Simulation summary

Compound & Space group & Theory & Result \\
\hline
C$_{10}$H$_6$Br$_2$Cl$_4$CuN$_2$ & C2/c & r2SCAN+rVV10 & volume 14.7 Å³/atom \\
Ca$_2$Y$_3$S$_6$ & C2/m & r2SCAN & states at the Fermi level per eV per atom of its element (Ca 3d) 0.24; states at the Fermi level per eV per atom of its element (Y 4d) 0.57; states at the Fermi level per eV per atom of its element (S 3p) 0.039 \\
Cs4InCl5 & I4 & r2SCAN+rVV10 & calculated least direct gap 3.93 eV \\
BaPt$_2$Ga & Pmmn & r2SCAN & states at the Fermi level 0.31 per eV per atom \\
Mg$_4$RhGa & I4/mcm & r2SCAN & formation energy -0.29 eV/atom \\
NiCoGaO$_4$ & P4$_1$22 & r2SCAN+U & electrons per atom (filled shells, Ni 3d) 8.2; band centre from the valence band top (filled shells, Ni 3d) -2.38 eV; electrons per atom (filled shells, Co 3d) 7.1; band centre from the valence band top (filled shells, Co 3d) -2.57 eV; electrons per atom (filled shells, Ga 4s) 0.5; band centre from the valence band top (filled shells, Ga 4s) -6.56 eV \\
NaCrPuO6 & C2/c & r2SCAN+U & net magnetic moment 0.33 μB/atom \\
CrFe8 & I4/mmm & r2SCAN & site moments (Cr) -2.56 μB \\
La$_8$P$_3$Se$_4$S & R-3m & r2SCAN+rVV10 & nearest neighbours (La–P) 2.95 Å; nearest neighbours (La–S) 2.97 Å; nearest neighbours (La–Se) 3.07 Å \\
Ca$_2$Pt$_2$In$_3$Ge & Cm & r2SCAN & mean Bader basin volume (Ca) 13.9 Å³; mean Bader basin volume (Pt) 26.9 Å³; mean Bader basin volume (In) 23.6 Å³; mean Bader basin volume (Ge) 20.8 Å³ \\
Sc$_3$Zr$_2$ & C2/c & r2SCAN & bulk modulus 71 GPa \\
CuAuBr4 & C2/c & HSE06 & calculated band gap 0.78 eV \\